DFT results

| compound | symmetry | system | theory | result |
|---|---|---|---|---|
| LaLu₃Cr₆O₂₄ | C2, No. 5 | - | r²SCAN | crystallographic density Dx 4.76 g cm⁻³; energy relative to competing phases 19 meV atom⁻¹; energy of cohesion 5.56 eV per atom |
| YCuC | P4₂/mmc, No. 131 | spin-unpolarized | r²SCAN | crystallographic density Dx 5.76 g cm⁻³; energy of cohesion 5.48 eV per atom; electronic DOS g(EF) 0.133 per eV per atom |